DFT results

At the revTPSS level, TiWMo₂Al₁₂ (space group P1̄) (remark: doubtful: it includes the strain energy of another functional's geometry) shows a mixing enthalpy with respect to C2/m TiMoAl₆ and C2/m WMoAl₆ of -14.51 meV/atom.